- Si2 Ta1 (space group P6₂22), S bound to the Si vacancy, S neighboring 5 Ta and 7 Si, vacancy creation included, reference states: S₂(g) for added S, elemental silicon for removed Si: r²SCAN+rVV10 on rescaled r²SCAN geometries (remark: not checked against measurements) E_sol (no ZPE) 0.21 eV, impurity solution energy after r2SCAN zero-point correction 0.24 eV
- post-reaction complex of the ligand exchange Ni(CH₂CHCH₂)₂ + GeH₄ → NiH(CH₂CHCH₂) + GeH₃CH₂CHCH₂ in the gas phase, calculated as a singlet: ωB97M-V//ωB97X-D3(BJ) (remark: not checked against measurements) enthalpy relative to the separated reactants at 298 K 5.2 kJ/mol
- amorphous mixed oxide of indium, gallium and zinc in the atomic proportions 5:1:6, In atom (with a share of the trapped electrons; neighbours O at 2.08, 2.11 and 2.18 Å; nearest metal In at 2.96 Å; 1.5 Å from the defect) at an O vacancy (charge 0; the missing O was bonded to 3 In; nearest metals In at 1.5 Å, In at 2.2 Å, In at 2.6 Å, In at 3.5 Å and Zn at 3.5 Å): LAK ΔSCF on r²SCAN geometries (remark: not checked against measurements; a learned potential made the glass; includes a lasting rearrangement of the glass) In 3d XPS binding energy shift vs. the mean over In atoms in the defect-free film -0.24 eV
- 3C-SiC (space group F-43m), Au on Si's site, 3C polytype, charge +1, spin 1, about C1 symmetry, nucleus: C with 4 Si at 1.88 to 1.89 Å, 2.92 Å from the atom with the most spin, mean of 3 alike: HSE06 (remark: the ground state is unsure) A(¹³C) principal value (smallest in magnitude) 5.02 MHz, ¹³C hyperfine tensor eigenvalue with the second-largest absolute value 5.06 MHz, ¹³C hyperfine principal value Azz (largest in magnitude) 11.1 MHz, core-polarization contribution to the ¹³C isotropic hyperfine coupling constant -2.04 MHz
- a-InZnO (In:Zn = 2:1), O atom (bonded to 3 In and 1 Zn; 3.95 Å from the defect) at interstitial H (charge -1; as H on metal; nearest metals In at 1.8 Å, In at 2.1 Å, In at 2.4 Å, Zn at 3.0 Å and Zn at 3.1 Å): r2SCAN (remark: such values missed their lab check; a learned potential made the glass; usually not the lowest form at this charge) ¹⁷O C_Q -3.47 MHz, η (EFG) 0.26
- Ti (space group P6₃/mmc), vacancy-assisted beryllium migration, replacing titanium, with a titanium-site vacancy as its partner: r2SCAN local magnetic moment on Be in the transition state 0 μB, saddle-point relaxation volume -11.8 Å^3, shortest Be–Ti separation in the transition-state geometry 2.47 Å
- RuCl2(CO)3 adsorbed on Al-terminated RuAl(100) precovered with 3.7 C2H5 per nm², 1.07 nm² cell: r²SCAN+rVV10//rev-vdW-DF2 (remark: the same calculation in rev-vdW-DF2 missed its lab check on clean surfaces; the layer rearranges into a higher form than its reference, and a lower one may exist; an adsorbed state may be short-lived; it may split as it lands; it binds differently on the clean surface) coverage-induced change in adsorption energy from the clean surface (positive if weaker) 0.87 eV
- Rh(100) with adsorbed AlF₃: optB88-vdW//rev-vdW-DF2 (remark: the same calculation in rev-vdW-DF2 missed its lab check on binding energies) Gibbs adsorption energy within the harmonic approximation at 200 °C and 10 Pa -0.23 eV, Gibbs adsorption energy within the harmonic approximation at 300 °C and 10 Pa 0.00 eV, Gibbs adsorption energy within the harmonic approximation at 400 °C and 10 Pa 0.23 eV
- zircon-type ZrSiO₄, lanthanum replacing zirconium, spin magnetic moments of 1 and 0 μB in charge states 0 and -1, respectively: r2SCAN (remark: depends on the cell's size; less sure for a partly filled level; from an extrapolated curve; such values missed their lab check) relaxation energy in charge state 0, from the equilibrium geometry of charge state -1 0.33 eV, Huang-Rhys parameter for charge state 0, from the relaxed geometry of charge state -1 3.9
- InSb (space group F-43m), cleavage on the (111) plane, cut between atomic planes 2.84 Å apart, with In outermost on one side and Sb on the other: r2SCAN unrelaxed separation energy at an opening displacement of 1.05 Å 0.833 J/m2, unrelaxed separation energy at an opening displacement of 1.4 Å 1.100 J/m2, unrelaxed separation energy at an opening displacement of 1.9 Å 1.362 J/m2, unrelaxed separation energy at an opening displacement of 2.6 Å 1.542 J/m2, unrelaxed separation energy at an opening displacement of 3.6 Å 1.603 J/m2
- bixbyite In₂O₃ (space group Ia3̄), manganese replacing indium, In site of C2 symmetry, q = +2, 2 unpaired e⁻, no free-carrier scattering, nd = 1×10²⁰ cm⁻³, T = 300 K, RTA: HSE06 (partly with r²SCAN force constants) + T-matrix and Boltzmann transport (remark: the same calculation in r2SCAN missed its lab check on dopants that give free carriers; the defect's scattering is probably a little low; leaves out scattering by the defect's spin or reorientation) ν at 50% cumulative κL 1.2 THz, MFP below which phonons contribute 50% of the lattice thermal conductivity 160 nm
- H diffusion along the symmetrical [11̄0] tilt boundary (Σ = 3, (112) boundary plane) in body-centred cubic Mo: RPBE (remark: the same calculation in r2SCAN missed its lab check) Em of interstitial H along [11̄0] 0.42 eV, Em of interstitial H along [111̄] 0.48 eV
- clean Co(0001) surface, surface Co atom (bonded to H and 9 Co; level with the adsorbate-free surface's top heavy atom; one of 2 alike) beside the adsorbed product of the step OH* → O* + H* (earlier: OH is adsorbed alone), 1.19 nm⁻² coverage: r²SCAN ΔSCF on r²SCAN+rVV10 geometries (remark: its calibration, in a metal, may not carry over; the product may have lower forms; about the mean of a spin-split line) Co 2p3/2 core-level binding energy (CLBE, Fermi-level reference, aligned to one measured peak) 778.31 eV
- WCl₅ + HBr → WBrCl₄ + HCl protolysis transition state in the gas phase, via the spin-doublet route: ωB97X-D3(BJ) H-Cl distance (forming bond) 1.63 Å, MBO of the forming H–Cl bond 0.38
- lone Ru adatom on Ru(0001) precovered with 0.25 ML of Cl: PBEsol (remark: the same calculation in r2SCAN+rVV10 missed its lab check on metal adatoms; the adatom is metastable, as it's lower once it enters or rearranges the surface; the added element's arrangement is assumed) adatom adsorption energy E_ads (gas-phase atom as zero, negative if bound) -6.283 eV
- a 6-atom Co cluster on bare wurtzite ZnO(10-10), lowest form found, unreacted with the surface: r²SCAN+rVV10 (remark: this method missed its lab check; a larger cell may hold a lower, longer shape; rests on an intact structure that is metastable against reacting with the surface; the flat form isn't level) per-atom dissociation energy of the supported cluster into isolated adatoms 0.88 eV, dissociation energy for loss of one atom as an isolated adatom 1.32 eV, Eb/n relative to isolated gas-phase atoms (positive = bound) 3.36 eV, energy to split into supported clusters of 4 and 2 atoms 1.64 eV, energy to split into supported clusters of 3 and 3 atoms 1.74 eV